Compound; Space group; Theory; Remark; Formation energy per atom [eV per atom]
Al3Si2; R-3m, No. 166; DFT-HSE06; doubtful: it includes the strain energy of another functional's geometry; 0.3
KGeO6I; P312; MS0; -; -1.3
AgCu4Sn; F-43m, No. 216; DFT-HSE06; doubtful: it includes the strain energy of another functional's geometry; 0.0
TiPt2Se3Te3; P3m1; r2SCAN+D3(BJ); -; -0.6
HgZnSeS; Cc; MS-B86bl; doubtful: it includes the strain energy of another functional's geometry; -0.4
AgSSeY; R-3m, No. 166; DFT-PBEsol; -; -1.3
Cs2InO4Tl; P2/m, No. 10; DFT-PBEsol; -; -1.2
MgCdZn2Se4; I-42m; r2SCAN+rVV10; doubtful: it includes the strain energy of another functional's geometry; -0.9
AuCu4Pd; F-43m, No. 216; r2SCAN+SOC; -; 0.0
Sr6ZrO8; Fm-3m; DFT-r2SCAN; -; -3.2
PtRu2; I4/mmm, No. 139; r2SCAN-L; doubtful: it includes the strain energy of another functional's geometry; 0.0
AlBrHgSe; Cm, No. 8; MACE-MPA-0 (machine-learned potential); doubtful; -0.8
PdSi3Sr; I4mm, No. 107; OFR2; -; -0.5
Nb2PtS4Se2; C2/m, No. 12; DFT (LDA); doubtful: it includes the strain energy of another functional's geometry; -0.9
Ge7Mo2SiW2; I4mm, No. 107; DFT (LDA); doubtful: it includes the strain energy of another functional's geometry; -0.2
Ba2Mg2As2O; I4/mmm; MACE-MPA-0 (machine-learned potential); -; -1.4
BaCu4Sb4Sr3; C2/m, No. 12; MS-B86bl; doubtful: it includes the strain energy of another functional's geometry; -0.7
YSc3Al2N6; P2/m; SevenNet-0+D3(BJ) (machine-learned potential); -; -1.7
Hf2S2SeTe; P3m1, No. 156; RPA@r2SCAN; -; -1.5
Al2Au2SSe3; P1, No. 1; DFT-HSE06; -; -0.6
Ag2MgSe4; I4_1/a, No. 88; DFT-r2SCAN; -; -0.3
AsBi3In4; R3m, No. 160; DFT (LDA); -; 0.0
Ag3GeS4; I-42m; DFT-PBEsol; -; -0.2
ZnC4H4SeS3; P1, No. 1; DFT-PBEsol; -; 0.0